DFT results

DD-PBE0 on HSE06 geometries gives a vacancy on the hafnium sublattice (VHf) in HfSiO4 (space group I41/amd) (charge +2, spin 1, about C2 symmetry, nucleus: Si with 4 O at 1.62 to 1.63 Å, 3.38 Å from the atom with the most spin) (remark: the state is in doubt) a site spin magnetisation (Voronoi-cell integration) of -0.001 electrons.

r²SCAN+SOC + Boltzmann transport with a constant relaxation time gives Ni2Ga (space group P63/mmc) (crystal structure from r2SCAN) (remark: the same calculation in r2SCAN missed its lab check on Hall coefficients for a constant mean free path; the lattice has imaginary phonons at 295 K in one or more functionals; a component's sign depends on the scattering that is assumed; so anisotropic that a polycrystal's value can lie far from the mean) an ordinary RH at 295 K (H ∥ a, low-field limit, negative if electron-like) of -0.442 ×10⁻¹⁰ m³/C, a normal Hall coefficient at 295 K in a weak magnetic field parallel to c (negative for n-type conduction) of 1.80 ×10⁻¹⁰ m³/C and a directional mean of the ordinary Hall coefficient for ωcτ ≪ 1 at 295 K (RH < 0 for electrons) of 0.306 ×10⁻¹⁰ m³/C.

HSE06-D3(BJ)//r²SCAN+rVV10 gives the etch step (*O)2SnF2 + H2O(g) → (*O)SnF2(OH) + *OH (H2O breaking the Sn-O back bond; once the site has reacted with 1 HF; Sn in place of the reacting Si atom; the site also has a dative bond to *OH) on OH-terminated SiO2(101) (α-cristobalite, single silanols, 4.9 OH nm⁻²) (A_cell = 1.63 nm²) (remark: the saddle covers only part of the step) a theoretical electronic gap of the thin slab model at the TS geometry, counting surface states of 6.79 eV.

optB88-vdW//rev-vdW-DF2 gives Hacac adsorbed on Al/Sc-terminated Al3Sc(111) (Hacac: acetylacetone (enol)) (remark: the same calculation in rev-vdW-DF2 missed its lab check on binding energies) a G_ads (harmonic), 10 Pa, 200 °C of -0.40 eV, a G_ads (harmonic), 10 Pa, 300 °C of -0.11 eV and a G_ads (harmonic), 10 Pa, 400 °C of 0.18 eV.

scalar-relativistic r²SCAN predicts that a single gas-phase pair of neutral V and Se atoms (putative electronic ground state) has an E(HOMO) at a distance of 1.2 Å of -3.54 eV, an E(HOMO) at a distance of 1.3 Å of -3.55 eV, an E(HOMO) at a distance of 1.4 Å of -3.88 eV, an E(HOMO) at a distance of 1.5 Å of -3.74 eV, an E(HOMO) at a distance of 1.6 Å of -3.77 eV and an E(HOMO) at a distance of 1.8 Å of -4.05 eV.

ωB97M-V//ωB97X-D3(BJ) gives the gas-phase dissociation YCl3(NH3)⁺ → YCl3 + NH3⁺ (remark: not checked against measurements) an E_diss at 0 K of 1.54 eV.

PBEsol on rescaled r²SCAN geometries gives a free-standing (001) slab, 1.83 nm thick, of TiAl (space group P4/mmm) (hkl in the 4-atom cell basis, number of atomic layers = 9, both surfaces terminated by Al) a density of states at the Fermi level of 0.939 states/(eV atom).

r²SCAN+rVV10 gives OH on clean β-Mo2N(001) (coverage 0.69 × 10¹⁴ cm⁻², molecular state) (remark: this method missed its lab check; the surface is metastable, as it has a lower form) an adsorption energy (negative if bound) of -3.97 eV.